Computed values

formula; case; method; isotropic ¹⁷O hyperfine coupling a [MHz]; axial ¹⁷O hyperfine coupling b (A∥ = a + 2b) [MHz]; quadrupole coupling eQVzz/h of ¹⁷O [MHz]; field-gradient asymmetry η; net spin on the atom (in its Voronoi cell) [electrons]; net s spin on the atom (in its PAW sphere) [electrons]
monoclinic zirconia; complex of nitrogen incorporated on the oxygen sublattice and yttrium incorporated on the zirconium sublattice (N_{O}–Y_{Zr}), charge +1, spin 1/2, on the O site with 3 Zr at a mean 2.09 Å, about C1 symmetry, nucleus: O with 3 Zr at 2.07 to 2.12 Å, 2.71 Å from the atom with the most spin; HSE06 hybrid DFT; -9.10; -4.55; -0.98; 0.60; 0.026; 0.001